compound  space group  case  functional  bulk modulus [GPa]
KTaN₂  #129  -  r2SCAN  81
ThCoAl  #189  -  r2SCAN  113
Ti₃MoB₆  #38  -  r2SCAN  269
Be₇P₂N₈  #216  -  PBE  240
LaCo₂Ge₂  #139  -  r2SCAN  104
RuIrVO₆  #102  -  r2SCAN  272
LiIrB  #194  without spin polarization  r2SCAN  97
spinel magnesium cobaltite  -  -  r2SCAN+U  214